At the DFT-r2SCAN level, the (010) surface of Hg2ZnTe3 (Imm2) (6.7 Å film) shows an EA of 3.90 eV. According to DFT-PBE, Mg2AgCuAs2 (P-4m2) has a V/N of 18.2 Å^3/atom. At the DFT-r2SCAN level, the (110) surface of InSn (P4/mmm) (11.7 Å film) shows a surface energy of 0.44 J m-2. According to DFT-PBEsol, the (100) surface of HfNiGeSi (Pmn21) (7.8 Å film) has a surface energy of 1.43 J m-2. At the r²SCAN+D3(BJ) level, the neutral H interstitial (H_i) in HfZrS2Te2 (Pm) (24-atom cell, from the pure elements) shows an energy of formation of 0.99 eV. At the WC level, the (10-10) surface of α-quartz silica (11.4 Å film) shows an EA of 4.77 eV. Experimentally, SiO2 (amorphous) has an electron affinity of 0.9 eV (300 K, approximate). At the DFT-PBEsol level, Ga replacing Pt (Ga_Pt) (site 1 of 2) in Fe4CoPt2Ni (Amm2) (12.5% Ga) shows a unit-cell parameter a of 4.176 Å, a b-axis length of 5.139 Å, a lattice parameter c of 8.951 Å, an average of the 12 shortest interatomic distances from the doping site of 2.566 Å and a ΔV/V (per-atom volumes) of -0.901 %. According to DFT (LDA), the (100) surface of HPbOBr (Pnma) (10.9 Å film) (remark: doubtful: the cell isn't fully relaxed) has an IP of 6.82 eV. According to PET-OMAD-S (machine-learned potential), the (110) surface of CsCl-type ruthenium monosilicide (Pm-3m) (12.5 Å film) has a surface energy of 1.77 J m-2. According to DFT-PBE, the (10-10) surface of TaMoN2 (P-3m1) (7.5 Å film) has an average DOS within approximately ±0.2 eV of the Fermi level of 0.467 states/eV per atom. According to DFT-HSE06, a neutral Ge antisite on the Si site (Ge_Si) (site 4 of 4) in ordered Si0.5Ge0.5 (P3m1) (32-atom cell) has a computed width of the largest electronic gap close to EF of 0.861 eV and a computed E_LUMO − E_HOMO of 0.861 eV. In experiments on Si0.5Ge0.5 (alloy, amorphous), the optical gap is 1.45 eV (film, hydrogenated a-Si,Ge:H, about 50 at.% Ge, glow discharge, Tauc plot). According to DFT-PBEsol, the (100) surface of ordered ZnS0.8Se0.2 (Imm2) (3.8 Å film) has an EA of 3.28 eV.